Simulation summary

RPBE run on IrNiO4 (space group No. 65), (010) facet finished: adsorption energy of H by RPBE = -1.43 eV, adsorption energy of CH3 by RPBE = -0.18 eV, adsorption energy of H less that of CH3 by RPBE = -1.25 eV
RPBE run on AlAg5 (space group No. 189) finished: adsorption energy of H by RPBE = 0.14 eV